Q: What does RPBE give for an ordered alloy with B on 1 of 8 Si sites in Si (Fd-3m) (neutral Si7B cell of symmetry P-43m, in shear on (111) along [11-2], other stresses relaxed)?
A: The true shear stress (at 21% shear strain) is 7.45 GPa, the true shear stress (at 24.5% shear strain) is 7.88 GPa, the true shear stress (at 28% shear strain) is 8.05 GPa, the true shear stress (at 31.5% shear strain) is 8.26 GPa, the true shear stress (at 35% shear strain) is 8.12 GPa and the true shear stress (at 38.5% shear strain) is 6.60 GPa.

Q: What does DFT-PBEsol give for gallium nitride (GaN) (P6$_{3}$mc) (hexagonal wurtzite, shear plane (10-11), shear direction [-12-10], cell otherwise free to deform)?
A: The true shear stress (at 21% shear strain) is 18.5 GPa, the true shear stress (at 24.5% shear strain) is 20.4 GPa, the true shear stress (at 28% shear strain) is 21.9 GPa, the true shear stress (at 31.5% shear strain) is 22.3 GPa, the true shear stress (at 33.2% shear strain) is 21.9 GPa and the true shear stress (at 35% shear strain) is 20.4 GPa.

Task: estimate the DFT-PBEsol result for aluminum nitride (AlN) (P6$_{3}$mc) (hexagonal wurtzite, shear plane (10-10), shear direction [-12-10], cell otherwise free to deform).
Answer: true shear stress (at 21% shear strain) 16.8 GPa and true shear stress (at 24.5% shear strain) 16.4 GPa